Crystal & Space group & Method & Mean atoms-in-molecules (AIM) basin volume for Sr [Å^3] & Mean atoms-in-molecules (AIM) basin volume for Rh [Å^3] & Mean atoms-in-molecules (AIM) basin volume for O [Å^3] \\
\hline
tetragonal SrRh$_2$O$_4$ & I4$_1$, No. 80 & r2SCAN meta-GGA & 15.8 & 13.8 & 12.1 \\